Calculations on a single layer of SnS-type SnSe (at +4% strain along the zigzag axis with the other axis held, in a form with the cell's two metals shifted opposite ways, on the polar form's lattice) with r²SCAN (remark: not checked against measurements) yield an energy relative to the polar form of 84.51 meV per 4-atom cell.

With r²SCAN, we obtain for a single layer of SnS-type SnTe (at +2% biaxial strain, in a form with the cell's two metals shifted opposite ways, on the polar form's lattice) (remark: not checked against measurements) an energy relative to the polar form of 70.17 meV per 4-atom cell.

With DFT-LDA, we obtain for an SnS-type monolayer of GeS (at +2% strain along the zigzag axis with the other axis held, in a form with the cell's two metals shifted opposite ways, on the polar form's lattice) (remark: not checked against measurements) an energy relative to the polar form of 78.63 meV per 4-atom cell.

Calculations on SnS-type monolayer SnS (at +2% biaxial strain, in a form with the cell's two metals shifted opposite ways, on the polar form's lattice) with r²SCAN (remark: not checked against measurements) yield an energy relative to the polar form of 108.20 meV per 4-atom cell.

Calculations on a single layer of SnS-type GeSe (at +4% strain along the zigzag axis with the other axis held, in a form with no polar shift, on the polar form's lattice) with r²SCAN (remark: not checked against measurements) yield an energy relative to the polar form of 704.06 meV per 4-atom cell.